Relaxed structures from a DFT study of these cases:
- a 2-atom Ru cluster on Si(100)-(2×1), with one Cl on each dimer atom
- a single Ru adatom on Si(100)-(2×1), with one Cl on each dimer atom
- a 3-atom Ru cluster on Si(100)-(2×1), with one Cl on each dimer atom

They can include metastable forms and reference structures, such as a clean host or a free molecule. Learned potentials proposed many of the starting structures, and made any amorphous part.

A slab (Cl8H16RuSi56, net moment 2 μB), relaxed in r2SCAN+rVV10 with the first 32 atoms held:
81
Lattice="10.8715 0 0 0 10.8715 0 0 0 29.4" pbc="T T F"
H 0.806 0.807 2.004
H 6.24 0.805 2
H 1.913 1.914 2.004
H 7.35 1.915 2
H 3.524 3.525 2.004
H 8.958 3.523 2
H 4.631 4.632 2.004
H 10.068 4.633 2
H 0.804 6.241 2
H 6.241 6.242 2.004
H 1.914 7.351 2
H 7.349 7.35 2.004
H 3.522 8.959 2
H 8.959 8.96 2.004
H 4.632 10.069 2
H 10.066 10.068 2.004
Si 0 0.001 2.927
Si 5.436 0.001 2.927
Si 2.718 2.719 2.927
Si 8.154 2.719 2.927
Si 0 5.437 2.927
Si 5.436 5.437 2.927
Si 2.718 8.155 2.927
Si 8.154 8.155 2.927
Si 4.077 1.36 4.286
Si 9.513 1.36 4.286
Si 1.359 4.078 4.286
Si 6.795 4.078 4.286
Si 4.077 6.796 4.286
Si 9.513 6.796 4.286
Si 1.359 9.514 4.286
Si 6.795 9.514 4.286
Si 8.133 0.028 5.636
Si 5.457 2.692 5.636
Si 8.177 5.414 5.644
Si 2.691 5.458 5.636
Si 0.027 8.134 5.636
Si 5.414 8.178 5.644
Si 10.846 2.745 5.651
Si 2.744 10.847 5.651
Si 1.359 1.36 6.909
Si 4.095 4.096 6.916
Si 6.795 6.796 6.919
Si 9.495 9.496 6.916
Si 6.795 1.36 7.059
Si 9.511 4.08 7.083
Si 1.359 6.796 7.059
Si 4.08 9.512 7.083
Si 2.757 2.758 8.25
Si 5.443 5.444 8.247
Si 8.147 8.148 8.247
Si 10.833 10.834 8.25
Si 5.446 0.009 8.459
Si 8.144 2.712 8.459
Si 0.008 5.447 8.459
Si 2.711 8.145 8.459
Ru 1.359 1.36 9.55
Si 6.723 4.136 9.718
Si 4.135 6.724 9.718
Si 9.455 6.868 9.718
Si 6.867 9.456 9.718
Si 9.54 1.346 9.802
Si 4.051 1.374 9.802
Si 1.373 4.052 9.802
Si 1.346 9.541 9.802
Si 7.653 5.938 10.924
Si 5.938 7.654 10.924
Si 4.928 3.228 10.956
Si 3.227 4.929 10.956
Si 10.363 8.663 10.956
Si 8.662 10.364 10.956
Si 2.556 0.164 11.117
Si 0.163 2.557 11.117
Cl 5.452 2.764 12.897
Cl 8.163 5.428 12.855
Cl 2.763 5.453 12.896
Cl 10.827 8.139 12.897
Cl 5.428 8.163 12.856
Cl 8.138 10.828 12.897
Cl 2.662 0.058 13.144
Cl 0.056 2.663 13.144

A slab (Cl8H16RuSi56), relaxed in PBEsol with the first 32 atoms held:
81
Lattice="10.8715 0 0 0 10.8715 0 0 0 29.4" pbc="T T F"
H 0.806 0.807 2.004
H 6.24 0.805 2
H 1.913 1.914 2.004
H 7.35 1.915 2
H 3.524 3.525 2.004
H 8.958 3.523 2
H 4.631 4.632 2.004
H 10.068 4.633 2
H 0.804 6.241 2
H 6.241 6.242 2.004
H 1.914 7.351 2
H 7.349 7.35 2.004
H 3.522 8.959 2
H 8.959 8.96 2.004
H 4.632 10.069 2
H 10.066 10.068 2.004
Si 0 0.001 2.927
Si 5.436 0.001 2.927
Si 2.718 2.719 2.927
Si 8.154 2.719 2.927
Si 0 5.437 2.927
Si 5.436 5.437 2.927
Si 2.718 8.155 2.927
Si 8.154 8.155 2.927
Si 4.077 1.36 4.286
Si 9.513 1.36 4.286
Si 1.359 4.078 4.286
Si 6.795 4.078 4.286
Si 4.077 6.796 4.286
Si 9.513 6.796 4.286
Si 1.359 9.514 4.286
Si 6.795 9.514 4.286
Si 8.123 0.035 5.626
Si 5.466 2.686 5.626
Si 8.176 5.415 5.64
Si 2.684 5.467 5.626
Si 0.034 8.124 5.626
Si 5.415 8.177 5.64
Si 10.854 2.737 5.654
Si 2.736 10.855 5.654
Si 1.359 1.36 6.937
Si 4.095 4.096 6.877
Si 6.795 6.796 6.918
Si 9.495 9.496 6.877
Si 6.795 1.36 7.064
Si 9.511 4.079 7.07
Si 1.359 6.796 7.064
Si 4.078 9.512 7.07
Si 2.78 2.781 8.246
Si 5.434 5.435 8.232
Si 8.156 8.157 8.232
Si 10.81 10.811 8.246
Si 5.429 0.013 8.455
Si 8.161 2.708 8.455
Si 0.012 5.43 8.455
Si 2.707 8.162 8.455
Ru 1.359 1.36 9.578
Si 6.717 4.124 9.707
Si 4.123 6.718 9.707
Si 9.466 6.873 9.707
Si 6.872 9.467 9.707
Si 9.576 1.33 9.79
Si 4.013 1.39 9.79
Si 1.389 4.015 9.79
Si 1.329 9.577 9.79
Si 7.649 5.942 10.904
Si 5.941 7.65 10.904
Si 4.908 3.227 10.951
Si 3.226 4.91 10.951
Si 10.364 8.682 10.951
Si 8.681 10.365 10.951
Si 2.566 0.153 11.145
Si 0.152 2.567 11.145
Cl 8.146 5.444 12.844
Cl 5.443 8.147 12.844
Cl 5.456 2.769 12.892
Cl 2.768 5.457 12.891
Cl 10.821 8.135 12.892
Cl 8.134 10.822 12.892
Cl 2.607 0.112 13.181
Cl 0.111 2.608 13.181

A slab (Cl8H16RuSi56, net moment 1.9 μB), relaxed in rev-vdW-DF2 with the first 32 atoms held:
81
Lattice="10.8715 0 0 0 10.8715 0 0 0 29.4" pbc="T T F"
H 0.806 0.807 2.004
H 6.24 0.805 2
H 1.913 1.914 2.004
H 7.35 1.915 2
H 3.524 3.525 2.004
H 8.958 3.523 2
H 4.631 4.632 2.004
H 10.068 4.633 2
H 0.804 6.241 2
H 6.241 6.242 2.004
H 1.914 7.351 2
H 7.349 7.35 2.004
H 3.522 8.959 2
H 8.959 8.96 2.004
H 4.632 10.069 2
H 10.066 10.068 2.004
Si 0 0.001 2.927
Si 5.436 0.001 2.927
Si 2.718 2.719 2.927
Si 8.154 2.719 2.927
Si 0 5.437 2.927
Si 5.436 5.437 2.927
Si 2.718 8.155 2.927
Si 8.154 8.155 2.927
Si 4.077 1.36 4.286
Si 9.513 1.36 4.286
Si 1.359 4.078 4.286
Si 6.795 4.078 4.286
Si 4.077 6.796 4.286
Si 9.513 6.796 4.286
Si 1.359 9.514 4.286
Si 6.795 9.514 4.286
Si 8.133 0.028 5.646
Si 5.457 2.692 5.646
Si 2.691 5.458 5.646
Si 0.027 8.134 5.646
Si 10.847 2.744 5.663
Si 8.176 5.415 5.654
Si 5.414 8.177 5.654
Si 2.743 10.848 5.663
Si 1.359 1.36 6.935
Si 4.098 4.099 6.933
Si 6.795 6.796 6.941
Si 9.492 9.492 6.933
Si 6.795 1.36 7.077
Si 9.51 4.081 7.099
Si 1.359 6.796 7.077
Si 4.079 9.511 7.099
Si 2.762 2.763 8.279
Si 5.443 5.444 8.28
Si 8.146 8.148 8.28
Si 10.828 10.829 8.279
Si 5.445 0.009 8.484
Si 8.145 2.711 8.484
Si 0.008 5.446 8.484
Si 2.71 8.146 8.484
Ru 1.359 1.36 9.601
Si 9.538 1.346 9.84
Si 4.051 1.374 9.84
Si 1.373 4.053 9.84
Si 6.725 4.132 9.758
Si 4.131 6.726 9.758
Si 9.459 6.866 9.758
Si 1.345 9.539 9.84
Si 6.865 9.46 9.758
Si 4.929 3.225 11.006
Si 3.224 4.93 11.006
Si 7.655 5.936 10.971
Si 5.935 7.656 10.971
Si 10.366 8.662 11.006
Si 8.661 10.367 11.006
Si 2.571 0.149 11.172
Si 0.148 2.571 11.172
Cl 8.17 5.421 12.915
Cl 5.42 8.171 12.915
Cl 5.465 2.75 12.956
Cl 2.749 5.467 12.957
Cl 10.841 8.126 12.956
Cl 8.124 10.842 12.956
Cl 2.665 0.054 13.217
Cl 0.053 2.666 13.217

A slab (Cl8H16Ru2Si56), relaxed in r2SCAN+rVV10 with the first 32 atoms held:
82
Lattice="10.8715 0 0 0 10.8715 0 0 0 29.4" pbc="T T F"
H 0.806 0.807 2.004
H 6.24 0.805 2
H 1.913 1.914 2.004
H 7.35 1.915 2
H 3.524 3.525 2.004
H 8.958 3.523 2
H 4.631 4.632 2.004
H 10.068 4.633 2
H 0.804 6.241 2
H 6.241 6.242 2.004
H 1.914 7.351 2
H 7.349 7.35 2.004
H 3.522 8.959 2
H 8.959 8.96 2.004
H 4.632 10.069 2
H 10.066 10.068 2.004
Si 0 0.001 2.927
Si 5.436 0.001 2.927
Si 2.718 2.719 2.927
Si 8.154 2.719 2.927
Si 0 5.437 2.927
Si 5.436 5.437 2.927
Si 2.718 8.155 2.927
Si 8.154 8.155 2.927
Si 4.077 1.36 4.286
Si 9.513 1.36 4.286
Si 1.359 4.078 4.286
Si 6.795 4.078 4.286
Si 4.077 6.796 4.286
Si 9.513 6.796 4.286
Si 1.359 9.514 4.286
Si 6.795 9.514 4.286
Si 8.179 0 5.632
Si 5.465 2.692 5.634
Si 2.719 5.412 5.632
Si 0.027 8.126 5.634
Si 5.406 8.185 5.637
Si 2.711 0.008 5.654
Si 10.834 2.757 5.666
Si 8.159 5.432 5.652
Si 4.097 4.05 6.948
Si 6.775 6.815 6.934
Si 9.54 9.494 6.948
Si 1.343 1.376 6.961
Si 6.873 1.391 7.013
Si 1.328 6.718 7.013
Si 4.059 9.531 7.039
Si 9.488 4.103 7.099
Si 10.795 0.054 8.316
Si 2.665 2.796 8.316
Si 5.398 5.48 8.265
Si 8.111 8.193 8.265
Si 5.521 0.064 8.35
Si 2.655 8.069 8.35
Si 8.104 2.776 8.495
Si 10.815 5.487 8.495
Ru 2.106 0.613 9.568
Si 4.241 1.506 9.691
Si 6.693 4.216 9.739
Si 4.082 6.753 9.742
Si 9.375 6.898 9.739
Si 1.214 9.35 9.691
Ru 4.246 9.344 9.74
Si 6.838 9.509 9.742
Si 9.488 1.349 9.76
Si 1.37 4.102 9.76
Si 0.645 2.074 10.708
Si 7.546 6.045 10.926
Si 4.953 3.3 11.016
Si 3.172 4.973 10.986
Si 5.806 7.785 11.04
Si 10.291 8.638 11.016
Si 8.618 10.419 10.986
Si 3.125 10.467 11.314
Cl 0.534 2.185 12.768
Cl 8.096 5.495 12.838
Cl 8.114 0.041 12.92
Cl 2.678 5.476 12.92
Cl 5.423 2.834 12.964
Cl 10.757 8.168 12.964
Cl 5.579 8.011 13.079
Cl 3.021 10.572 13.323

A slab (Cl8H16Ru2Si56), relaxed in PBEsol with the first 32 atoms held:
82
Lattice="10.8715 0 0 0 10.8715 0 0 0 29.4" pbc="T T F"
H 0.806 0.807 2.004
H 6.24 0.805 2
H 1.913 1.914 2.004
H 7.35 1.915 2
H 3.524 3.525 2.004
H 8.958 3.523 2
H 4.631 4.632 2.004
H 10.068 4.633 2
H 0.804 6.241 2
H 6.241 6.242 2.004
H 1.914 7.351 2
H 7.349 7.35 2.004
H 3.522 8.959 2
H 8.959 8.96 2.004
H 4.632 10.069 2
H 10.066 10.068 2.004
Si 0 0.001 2.927
Si 5.436 0.001 2.927
Si 2.718 2.719 2.927
Si 8.154 2.719 2.927
Si 0 5.437 2.927
Si 5.436 5.437 2.927
Si 2.718 8.155 2.927
Si 8.154 8.155 2.927
Si 4.077 1.36 4.286
Si 9.513 1.36 4.286
Si 1.359 4.078 4.286
Si 6.795 4.078 4.286
Si 4.077 6.796 4.286
Si 9.513 6.796 4.286
Si 1.359 9.514 4.286
Si 6.795 9.514 4.286
Si 5.468 2.689 5.628
Si 2.725 5.405 5.628
Si 8.157 5.434 5.649
Si 0.031 8.123 5.628
Si 5.401 8.19 5.634
Si 8.186 10.866 5.628
Si 2.71 0.009 5.651
Si 10.832 2.759 5.667
Si 4.102 4.043 6.943
Si 6.772 6.819 6.93
Si 9.549 9.49 6.944
Si 1.344 1.375 6.959
Si 6.884 1.395 6.998
Si 1.324 6.706 6.998
Si 4.055 9.535 7.038
Si 9.484 4.106 7.093
Si 5.526 0.076 8.328
Si 10.784 0.06 8.315
Si 2.66 2.807 8.315
Si 5.39 5.484 8.258
Si 2.643 8.064 8.328
Si 8.107 8.201 8.259
Si 8.096 2.786 8.486
Si 10.804 5.494 8.486
Ru 2.114 0.604 9.495
Si 9.475 1.359 9.749
Si 4.248 1.517 9.67
Si 1.36 4.115 9.749
Si 6.686 4.222 9.731
Si 4.07 6.761 9.724
Si 9.368 6.904 9.731
Si 1.202 9.342 9.67
Ru 4.248 9.341 9.69
Si 6.829 9.52 9.724
Si 0.662 2.057 10.655
Si 7.521 6.069 10.909
Si 4.941 3.312 11.002
Si 3.165 4.978 10.972
Si 5.788 7.802 11.016
Si 10.279 8.649 11.003
Si 8.612 10.425 10.972
Si 3.121 10.47 11.262
Cl 0.575 2.144 12.722
Cl 8.044 5.546 12.838
Cl 8.133 0.035 12.919
Cl 2.684 5.459 12.918
Cl 5.411 2.862 12.958
Cl 10.728 8.18 12.959
Cl 5.559 8.031 13.057
Cl 3.021 10.572 13.277

A slab (Cl8H16Ru2Si56), relaxed in rev-vdW-DF2 with the first 32 atoms held:
82
Lattice="10.8715 0 0 0 10.8715 0 0 0 29.4" pbc="T T F"
H 0.806 0.807 2.004
H 6.24 0.805 2
H 1.913 1.914 2.004
H 7.35 1.915 2
H 3.524 3.525 2.004
H 8.958 3.523 2
H 4.631 4.632 2.004
H 10.068 4.633 2
H 0.804 6.241 2
H 6.241 6.242 2.004
H 1.914 7.351 2
H 7.349 7.35 2.004
H 3.522 8.959 2
H 8.959 8.96 2.004
H 4.632 10.069 2
H 10.066 10.068 2.004
Si 0 0.001 2.927
Si 5.436 0.001 2.927
Si 2.718 2.719 2.927
Si 8.154 2.719 2.927
Si 0 5.437 2.927
Si 5.436 5.437 2.927
Si 2.718 8.155 2.927
Si 8.154 8.155 2.927
Si 4.077 1.36 4.286
Si 9.513 1.36 4.286
Si 1.359 4.078 4.286
Si 6.795 4.078 4.286
Si 4.077 6.796 4.286
Si 9.513 6.796 4.286
Si 1.359 9.514 4.286
Si 6.795 9.514 4.286
Si 5.465 2.692 5.643
Si 2.722 5.41 5.641
Si 0.027 8.125 5.644
Si 5.405 8.186 5.649
Si 8.181 10.869 5.641
Si 2.711 0.009 5.665
Si 10.834 2.757 5.675
Si 8.159 5.433 5.662
Si 1.343 1.377 6.982
Si 6.877 1.391 7.025
Si 4.1 4.05 6.968
Si 1.328 6.714 7.025
Si 6.775 6.816 6.956
Si 9.54 9.491 6.968
Si 9.488 4.103 7.116
Si 4.058 9.532 7.062
Si 10.794 0.055 8.343
Si 2.664 2.797 8.343
Si 5.399 5.479 8.297
Si 8.112 8.192 8.297
Si 5.526 0.064 8.374
Si 2.655 8.065 8.373
Si 8.104 2.775 8.519
Si 10.816 5.487 8.519
Ru 2.114 0.606 9.627
Si 4.251 1.511 9.723
Si 1.208 9.339 9.723
Si 9.486 1.35 9.798
Si 1.369 4.105 9.798
Si 6.696 4.211 9.777
Si 4.082 6.752 9.781
Si 9.38 6.895 9.777
Ru 4.251 9.339 9.791
Si 6.839 9.509 9.781
Si 0.64 2.079 10.76
Si 3.169 4.975 11.036
Si 7.554 6.037 10.973
Si 8.616 10.421 11.036
Si 4.956 3.3 11.067
Si 5.811 7.779 11.093
Si 10.291 8.635 11.067
Si 3.131 10.461 11.391
Cl 0.509 2.21 12.834
Cl 8.125 5.466 12.889
Cl 8.104 0.054 12.981
Cl 5.434 2.818 13.025
Cl 2.665 5.486 12.981
Cl 10.773 8.157 13.025
Cl 5.585 8.006 13.148
Cl 3.021 10.572 13.416

A slab (Cl8H16Ru3Si56), relaxed in r2SCAN+rVV10 with the first 32 atoms held:
83
Lattice="10.8715 0 0 0 10.8715 0 0 0 29.4" pbc="T T F"
H 0.806 0.807 2.004
H 6.24 0.805 2
H 1.913 1.914 2.004
H 7.35 1.915 2
H 3.524 3.525 2.004
H 8.958 3.523 2
H 4.631 4.632 2.004
H 10.068 4.633 2
H 0.804 6.241 2
H 6.241 6.242 2.004
H 1.914 7.351 2
H 7.349 7.35 2.004
H 3.522 8.959 2
H 8.959 8.96 2.004
H 4.632 10.069 2
H 10.066 10.068 2.004
Si 0 0.001 2.927
Si 5.436 0.001 2.927
Si 2.718 2.719 2.927
Si 8.154 2.719 2.927
Si 0 5.437 2.927
Si 5.436 5.437 2.927
Si 2.718 8.155 2.927
Si 8.154 8.155 2.927
Si 4.077 1.36 4.286
Si 9.513 1.36 4.286
Si 1.359 4.078 4.286
Si 6.795 4.078 4.286
Si 4.077 6.796 4.286
Si 9.513 6.796 4.286
Si 1.359 9.514 4.286
Si 6.795 9.514 4.286
Si 5.472 2.676 5.613
Si 8.171 5.422 5.633
Si 2.673 5.503 5.648
Si 0.021 8.129 5.63
Si 5.414 8.192 5.632
Si 8.181 10.863 5.646
Si 10.835 2.746 5.675
Si 2.72 10.836 5.666
Si 4.045 4.049 6.825
Si 6.799 6.813 6.9
Si 1.325 1.319 6.963
Si 6.879 1.386 7.032
Si 9.57 9.496 6.959
Si 9.485 4.121 7.102
Si 1.344 6.864 7.129
Si 4.136 9.553 7.074
Si 5.431 5.358 8.112
Si 2.701 2.76 8.201
Si 8.129 8.187 8.237
Si 10.812 0.009 8.376
Si 5.387 0.215 8.386
Si 8.101 2.763 8.499
Si 10.827 5.486 8.512
Si 2.383 8.388 8.654
Si 4.351 6.73 9.585
Ru 4.441 9.105 9.607
Si 6.8 9.504 9.646
Ru 2.03 10.818 9.575
Si 9.452 1.31 9.749
Si 3.909 1.452 9.721
Si 1.266 3.891 9.655
Si 6.569 4.104 9.705
Si 9.337 6.882 9.759
Si 0.726 1.746 10.602
Si 1.072 9.054 10.665
Si 2.943 4.95 10.832
Si 7.537 5.895 10.855
Si 4.718 3.287 10.976
Ru 2.687 7.435 10.957
Si 8.382 10.513 10.999
Si 5.914 7.685 11.052
Si 9.801 8.619 11.332
Si 3.222 9.803 11.42
Cl 0.718 1.968 12.676
Cl 8.106 5.177 12.706
Cl 2.159 5.729 12.704
Cl 7.656 0.324 12.8
Cl 5.153 3.014 12.969
Cl 5.673 7.832 13.104
Cl 9.828 8.108 13.325
Cl 3.499 10.611 13.268

A slab (Cl8H16Ru3Si56), relaxed in PBEsol with the first 32 atoms held:
83
Lattice="10.8715 0 0 0 10.8715 0 0 0 29.4" pbc="T T F"
H 0.806 0.807 2.004
H 6.24 0.805 2
H 1.913 1.914 2.004
H 7.35 1.915 2
H 3.524 3.525 2.004
H 8.958 3.523 2
H 4.631 4.632 2.004
H 10.068 4.633 2
H 0.804 6.241 2
H 6.241 6.242 2.004
H 1.914 7.351 2
H 7.349 7.35 2.004
H 3.522 8.959 2
H 8.959 8.96 2.004
H 4.632 10.069 2
H 10.066 10.068 2.004
Si 0 0.001 2.927
Si 5.436 0.001 2.927
Si 2.718 2.719 2.927
Si 8.154 2.719 2.927
Si 0 5.437 2.927
Si 5.436 5.437 2.927
Si 2.718 8.155 2.927
Si 8.154 8.155 2.927
Si 4.077 1.36 4.286
Si 9.513 1.36 4.286
Si 1.359 4.078 4.286
Si 6.795 4.078 4.286
Si 4.077 6.796 4.286
Si 9.513 6.796 4.286
Si 1.359 9.514 4.286
Si 6.795 9.514 4.286
Si 5.477 2.669 5.607
Si 8.171 5.423 5.629
Si 2.669 5.505 5.642
Si 0.025 8.123 5.621
Si 5.411 8.197 5.626
Si 8.184 10.86 5.642
Si 10.838 2.74 5.683
Si 2.718 10.839 5.666
Si 4.036 4.038 6.805
Si 6.799 6.821 6.891
Si 9.573 9.49 6.946
Si 1.323 1.304 6.981
Si 6.891 1.394 7.024
Si 9.488 4.129 7.098
Si 1.347 6.867 7.12
Si 4.146 9.57 7.065
Si 5.436 5.344 8.079
Si 2.692 2.768 8.203
Si 8.121 8.2 8.231
Si 5.378 0.258 8.381
Si 10.798 10.859 8.384
Si 8.098 2.781 8.498
Si 10.819 5.503 8.508
Si 2.368 8.412 8.624
Si 4.336 6.753 9.498
Ru 2.03 10.83 9.542
Si 1.239 3.894 9.645
Ru 4.433 9.135 9.56
Si 6.789 9.538 9.616
Si 9.446 1.319 9.741
Si 3.896 1.467 9.729
Si 6.552 4.114 9.702
Si 9.321 6.892 9.753
Si 0.738 1.735 10.58
Si 1.053 9.059 10.637
Si 2.918 4.992 10.782
Si 7.482 5.944 10.831
Ru 2.707 7.457 10.915
Si 4.685 3.325 10.963
Si 5.856 7.731 11.018
Si 8.366 10.531 10.991
Si 9.776 8.633 11.313
Si 3.219 9.824 11.39
Cl 2.145 5.822 12.648
Cl 0.726 1.973 12.653
Cl 8.005 5.279 12.718
Cl 7.672 0.332 12.811
Cl 5.125 3.056 12.959
Cl 5.652 7.898 13.075
Cl 3.482 10.654 13.236
Cl 9.832 8.134 13.312

A slab (Cl8H16Ru3Si56), relaxed in rev-vdW-DF2 with the first 32 atoms held:
83
Lattice="10.8715 0 0 0 10.8715 0 0 0 29.4" pbc="T T F"
H 0.806 0.807 2.004
H 6.24 0.805 2
H 1.913 1.914 2.004
H 7.35 1.915 2
H 3.524 3.525 2.004
H 8.958 3.523 2
H 4.631 4.632 2.004
H 10.068 4.633 2
H 0.804 6.241 2
H 6.241 6.242 2.004
H 1.914 7.351 2
H 7.349 7.35 2.004
H 3.522 8.959 2
H 8.959 8.96 2.004
H 4.632 10.069 2
H 10.066 10.068 2.004
Si 0 0.001 2.927
Si 5.436 0.001 2.927
Si 2.718 2.719 2.927
Si 8.154 2.719 2.927
Si 0 5.437 2.927
Si 5.436 5.437 2.927
Si 2.718 8.155 2.927
Si 8.154 8.155 2.927
Si 4.077 1.36 4.286
Si 9.513 1.36 4.286
Si 1.359 4.078 4.286
Si 6.795 4.078 4.286
Si 4.077 6.796 4.286
Si 9.513 6.796 4.286
Si 1.359 9.514 4.286
Si 6.795 9.514 4.286
Si 5.472 2.675 5.62
Si 8.17 5.423 5.642
Si 0.024 8.125 5.638
Si 5.413 8.194 5.643
Si 10.836 2.744 5.689
Si 2.674 5.503 5.659
Si 2.717 10.838 5.68
Si 8.183 10.86 5.654
Si 4.037 4.039 6.843
Si 6.798 6.814 6.92
Si 1.321 1.311 6.994
Si 6.884 1.39 7.041
Si 9.57 9.49 6.973
Si 9.486 4.127 7.121
Si 1.349 6.868 7.149
Si 4.137 9.555 7.096
Si 5.43 5.348 8.129
Si 2.691 2.759 8.24
Si 8.127 8.189 8.266
Si 5.385 0.234 8.41
Si 10.805 10.864 8.409
Si 8.099 2.766 8.523
Si 10.827 5.496 8.541
Si 2.36 8.41 8.683
Si 4.344 6.727 9.596
Ru 4.438 9.113 9.642
Ru 2.025 10.82 9.625
Si 1.246 3.891 9.698
Si 6.564 4.101 9.741
Si 6.796 9.515 9.67
Si 9.447 1.312 9.784
Si 3.909 1.456 9.77
Si 9.344 6.896 9.801
Si 0.718 1.749 10.661
Si 1.057 9.059 10.744
Si 2.92 4.959 10.876
Si 7.546 5.888 10.892
Si 4.708 3.301 11.03
Ru 2.691 7.436 11.003
Si 8.356 10.532 11.047
Si 5.901 7.667 11.097
Si 9.774 8.635 11.399
Si 3.241 9.807 11.486
Cl 0.677 1.996 12.747
Cl 8.153 5.135 12.736
Cl 7.606 0.363 12.846
Cl 2.12 5.754 12.761
Cl 5.144 3.046 13.039
Cl 5.668 7.819 13.166
Cl 3.501 10.631 13.348
Cl 9.792 8.114 13.405
